DFT results

| crystal | space group | case | theory | remark | result |
|---|---|---|---|---|---|
| a-In–Ga–Zn–O with cation ratio In:Ga:Zn = 10:1:1 | - | In atom (bonded to 6 O; 3.80 Å from the defect) at an O vacancy holding one H (charge +1; as H on metal; the missing O was bonded to 4 In; nearest metals In at 2.1 Å, In at 2.1 Å, In at 2.5 Å, In at 2.9 Å and Zn at 3.7 Å) | LAK on r2SCAN geometries | such values missed their lab check, which had only other elements; a learned potential made the glass | ¹¹⁵In quadrupolar coupling constant C_Q 237 MHz |
| monoclinic HfO2 | P21/c | Zr on Hf's site next to interstitial N, charge 0, spin 1/2, about C1 symmetry, nucleus: Hf with 7 O at 2.09 to 2.29 Å and 1 N at 2.18 Å, 2.18 Å from the atom with the most spin | r2SCAN on HSE06 geometries | this charge is never the stable one | spin density integrated over the atom's Voronoi cell -0.003 electrons |